DFT results

Ba3Y2P4 (space group R-3, rhombohedral) was studied in r²SCAN, where its density equals 3.86 g/cm³, its energy above competing phases equals 149 meV/atom, its cohesive energy equals 4.47 eV/atom and its states at Fermi level equals 0.19 per eV per atom.
Within r²SCAN, Al54Nb13W14O81 (space group P321, trigonal) is found to have a density of 6.73 g/cm³, an energy above competing phases of 43 meV/atom, a cohesive energy of 6.55 eV/atom and a states at Fermi level of 0.10 per eV per atom.
Within r2SCAN+rVV10, ScTaS4 (space group P2/c) (no spin) is found to have a density of 4.60 g/cm³ and a cohesive energy of 5.69 eV/atom.
Within r2SCAN+U+rVV10, LiCu2AsO4 (space group I-42m, tetragonal) is found to have a density of 5.01 g/cm³.
Mo4As3 (space group C2/m, monoclinic) was studied in r²SCAN, where its density equals 9.09 g/cm³, its energy above competing phases equals 144 meV/atom, its cohesive energy equals 4.61 eV/atom and its states at Fermi level equals 0.45 per eV per atom.
Within r²SCAN, Ti2VGa (space group Cmcm, orthorhombic) is found to have a formation energy of -0.4 eV/atom.
The (211) surface of NaSrAs (space group P4/nmm) was studied in r²SCAN, where its surface energy equals 0.6 J/m2.
Fe3Mo5O12 (space group P1) (start: HSE06) was studied in spin-polarised G₀W₀@HSE06, where its margin from the conduction edge up to the lowest empty d level by G0W0 from HSE06 equals 0.00 eV.
GaSiAsO5 (space group C2/c, monoclinic) was studied in r2SCAN+rVV10, where its theoretical least direct gap equals 4.04 eV.
ZrV2S5 (space group P-1, triclinic) was studied in r2SCAN+rVV10, where its largest atomic moment equals 1.81 μB, its magnetisation equals 0.00 T and its size of the spin polarisation at Fermi level equals 0.00 %.
Within r²SCAN, ScIn2N3 (space group P6_3mc, hexagonal) is found to have a formation energy of -0.7 eV/atom.
Within r2SCAN+DMFT at 600 K, paramagnetic, MnAg2Au2 (space group C2/m, monoclinic) (double counting: following, bands: r2scan, kelvin: 600) is found to have a paramagnet's gap by DMFT of 0.0 eV, a paramagnet's largest lasting local moment along one axis by DMFT of 4.60 μB and a largest instantaneous local moment along one axis by DMFT of 4.65 μB.
Within r²SCAN, the (110) AgInS2 surface (space group Pna2_1, orthorhombic) is found to have a surface energy of 0.4 J/m2.
Within r2SCAN+rVV10, Nb2MoTe4 (space group P-1, triclinic) (remark: the magnetic order is undecided) is found to have a largest atomic moment of 1.09 μB, a magnetisation of 0.03 T, a size of the spin polarisation at Fermi level of 15 % and a lead of parallel spins over the best other order of -74 meV per magnetic atom.
CaVC (space group P4/nmm, tetragonal) was studied in r²SCAN, where its theoretical band gap equals 0.0 eV.
Within r2SCAN+rVV10, the (001) NaMnAs surface (space group P4/nmm, tetragonal) is found to have a surface energy of 0.4 J/m2.
Within rev-vdW-DF2, HgC4F6 (space group P-1, triclinic) is found to have a magnetic moment of 0.0 μB/atom.
Within r2SCAN+rVV10, the (100) rock-salt PbPo surface is found to have a surface energy of 0.3 J/m2.
Within r²SCAN, TcNiSi2 (space group P2_1, monoclinic) is found to have a magnetic moment of 0.0 μB/atom.
Within r2SCAN+rVV10, BiScSnO5 (space group Cc, monoclinic) is found to have a theoretical least direct gap of 2.90 eV.
Mn4AlSnGe (space group P4/nmm, tetragonal) was studied in r²SCAN, where its largest atomic moment equals 3.88 μB, its magnetisation equals 0.00 T, its size of the spin polarisation at Fermi level equals 27 % and its lead of parallel spins over the best other order equals -148.9 meV per magnetic atom.
Within r²SCAN, Pt2CuGa (space group Pmmn, orthorhombic) is found to have a magnetic moment of 0.0 μB/atom.
Within r²SCAN, Ba5GeN2 (space group P2_1/m, monoclinic) (remark: the magnetic order is undecided) is found to have a largest atomic moment of 0.03 μB, a magnetisation of 0.02 T and a size of the spin polarisation at Fermi level of 4 %.
CeTiO4 (space group C2/c, monoclinic) was studied in r²SCAN, where its bulk modulus equals 176 GPa.